## the aqueous equilibrium [SnF(OH)3(H2O)2] + HF ⇌ [SnF2(OH)2(H2O)2] + H2O
r2SCAN-D4/SMD//B3LYP-D4 with no outer waters results
remark: not checked against measurements, and ωB97M-V/SMD's mean absolute error on binding constants is 8.1 log units
log10 of the equilibrium constant at 25 °C: 7.2

## aqueous-phase ligand exchange between [MoF(OH)3(H2O)2] and HF yielding [MoF2(OH)2(H2O)2] + H2O
ωB97M-V/SMD//B3LYP-D4 with 12 explicit outer waters results
remark: not checked against measurements, and ωB97M-V/SMD's mean absolute error on binding constants is 1.8 log units
log10 of the equilibrium constant at 25 °C: 4.9
standard Gibbs energy of reaction at 25 °C: -28.0 kJ/mol